Formula, Symmetry, Method, V/N [Å3/atom]
NaNp3O12Rb4, I4/mmm, r2SCAN+U, 16.2
RbGaSi3O8, P-1, DFT (r2SCAN), 14.7